Calculated properties

Compound	Symmetry	Functional	Result
ThI₂F₂	R-3m, rhombohedral	hybrid DFT (HSE06)	calculated minimum direct band gap 3.68 eV
SiO2: α-quartz with 1 B, 2 O and 1 H added, structure bd529b	-	PBEsol	energy change from the start -0.02 eV
cubic cesium strontium bromide	-	DFT (r2SCAN)	E_form -2.27 eV atom⁻¹
BaPd2Si	Cmcm	DFT (r2SCAN)	crystallographic density Dx 7.21 g/cm^3; decomposition energy (negative if stable) 22 meV/atom; energy of cohesion 4.46 eV atom⁻¹; electronic DOS g(EF) 0.41 per eV per atom